DFT results

crystal & symmetry & system & theory & remark & result \\
\hline
one additional O atom incorporated in an amorphous W₃₆Si₁₄N₅₀ matrix & - & in one cell, at the highest saddle of the easiest endless path, with nearby atoms Si 1.64, Si 1.66, N 2.16 Å away & r2SCAN & a learned potential made the glass & Bader charge of O -1.63 e; rough partial volume of O 7.8 Å³; largest displacement of a host atom (one of N) 0.45 Å \\
bare cubic TaN(100), distorted & - & surface Ta atom (bonded to 5 N, and to F and Mo of the adsorbate; 0.2 Å below the adsorbate-free surface's top heavy atom) beside reacted MoF6 (split into F5Mo (on N and Ta) and F (on Ta)), coverage 0.65 per nm² & PBEsol ΔSCF on r2SCAN+rVV10 geometries & its lab check passed, but had no case like this; the thin slab distorts; the surface is metastable, as it has a lower form; the slab is probably too thin, so it may be 0.4 eV off; other products may be lower & core-level Ta 4f7/2 binding-energy shift (relative to the substrate's own line) 0.23 eV \\
the reaction ScHCp2* → ScCp2* + H* on Al/Sc-terminated Al3Sc(111) & - & - & rev-vdW-DF2 & this method puts whole depositions too far uphill & reaction energy (each species adsorbed separately) -0.04 eV \\
the aqueous oxidation of the Si-As bond of Si(OH)3-AsH2 (a cluster model of arsenic-doped silicon) by HO2⁻ & - & 3 further explicit waters, etchant at 1 mol/L, multistep oxidation & r2SCAN-D4/SMD//B3LYP-D4 & this method missed its lab check & Gibbs energy barrier at 25 °C (largest rise from the reactants or any minimum reached first) 36.9 kJ/mol; log10 of the Eyring rate per bond in s⁻¹ (25 °C, 1 mol/L of etchant) 6.3 \\
gas-phase reaction Al(EtCp)I2 → Al(EtCp)I + I & - & - & a collision-limit estimate on PBE0-D3(BJ) with Lindemann falloff & not checked against measurements & log10 of an upper bound on the rate constant in s⁻¹ (300 °C, in 100 Pa of N2) -11.1 \\
gas-phase bond fission of OsO₂F₂ yielding OsO₂F + F & - & - & ωB97M-V//ωB97X-D3(BJ) & not checked against measurements & bond dissociation energy at 0 K 3.36 eV \\
B + F system (two neutral atoms in free space) & - & lowest electronic state found, relative to the separate atoms & scalar-relativistic ωB97M-V & not checked against measurements & interaction energy (0.25 Å apart) 703.4 eV; interaction energy (0.3 Å apart) 481.1 eV; interaction energy (0.35 Å apart) 349.2 eV; interaction energy (0.4 Å apart) 260.9 eV; interaction energy (0.45 Å apart) 192.6 eV; interaction energy (0.5 Å apart) 139.3 eV \\
the gas-phase dissociation TeO(OH)⁻ → TeO + OH⁻ & - & - & ωB97M-V//ωB97X-D3(BJ) & not checked against measurements & dissociation energy at 0 K 2.71 eV \\
gas-phase dissociation Et2S → CH3CH2SCH2CH2 + H & - & parent molecule: diethyl sulfide & r2SCAN-D4//ωB97X-D3(BJ) & not checked against measurements & bond dissociation energy at 0 K 4.01 eV \\
ScOsGe & P-62m & r2SCAN structure & LAK & - & mean Fermi velocity 5.21 ×10⁵ m/s \\
CH₂CCHCCH on Mo(321) & - & - & rev-vdW-DF2 & this method missed its lab check & adsorption energy (negative if bound) -5.95 eV; formation energy (against CH4(g) and H2(g)) 3.41 eV \\
corundum (Al₂O₃) & - & point defect Zr_Al, charge 0, spin 1/2, about C1 symmetry, nucleus: Al with 6 O at 1.84 to 2.01 Å, 3.5 Å from the atom with the most spin & HSE06 & - & quadrupole coupling eQVzz/h of ²⁷Al -6.05 MHz; field-gradient asymmetry η 0.32; net spin on the atom (in its Voronoi cell) 0.005 electrons; net s spin on the atom (in its PAW sphere) 0.003 electrons; net p spin on the atom (in its PAW sphere) 0.002 electrons; net d spin on the atom (in its PAW sphere) 0.001 electrons \\
amorphous multicomponent oxide with In, Ga and Zn cations in a mole ratio of 2:1:1 & - & In atom (neighbours O at 2.08, 2.12, 2.15 and 2.28 Å; nearest metal Ga at 3.06 Å; 1.82 Å from the defect) with the most spin in its sphere at an O vacancy (charge +1; the missing O was bonded to 3 In; nearest metals In at 1.8 Å, In at 2.1 Å, In at 2.3 Å, In at 3.1 Å and Ga at 3.3 Å) & HSE06 on r2SCAN geometries & not checked against measurements; a learned potential made the glass; it may ionize in a larger cell; this method's Ga and In couplings were 30 to 70% too small in two measured radicals; the isotropic part lacks core polarization; this form is never the stable one in HSE06 & isotropic ¹¹⁵In hyperfine coupling 3475 MHz; principal ¹¹⁵In hyperfine value (smallest in size) 3405 MHz; principal ¹¹⁵In hyperfine value (middle in size) 3406 MHz; principal ¹¹⁵In hyperfine value (largest in size) 3614 MHz \\
InGaZnO₄ & P2/m, no. 10 & (Fᵢ + Fᵢ) complex, Ga and Zn ordered in rows, charge -1, spin 1/2, about Cs symmetry, nucleus: O with 1 Ga at 1.97 Å and 3 In at 2.15 to 2.24 Å, 2.48 Å from the atom with the most spin, mean of 2 alike & HSE06 & this charge is never the stable one & principal ¹⁷O hyperfine value (smallest in size) -2.06 MHz; principal ¹⁷O hyperfine value (middle in size) -2.17 MHz; principal ¹⁷O hyperfine value (largest in size) -24.5 MHz; core-polarization part of the isotropic ¹⁷O hyperfine coupling 6.01 MHz \\
the reaction Ni(PF3)4(g) + 6 SiH2I2(g) → NiSi2(s) + 4 SiHI3(g) + 4 PF3(g) + 4 H2(g) & - & - & RPBE//rev-vdW-DF2 & this method missed its lab check, putting depositions too far uphill & electronic reaction energy 0.63 eV; reaction free energy with each gas at 1 bar (200 °C) -2.68 eV; reaction free energy with each gas at 1 bar (300 °C) -3.29 eV; reaction free energy with each gas at 1 bar (400 °C) -3.91 eV \\
a-HfO₂ on a-InGaZnO₄ & - & O atom (bonded to 1 Ga at 1.92 Å, 1 Zn at 1.97 Å and 1 In at 2.07 Å; 6.4 Å into the amorphous InGaZnO4 from the interface) in a stack & r2SCAN ΔSCF on HSE06 geometries & atoms' shifts narrowly missed their lab check; one small model of the interface & core-level O 1s binding-energy shift (relative to the mean line inside the amorphous InGaZnO4) -0.45 eV \\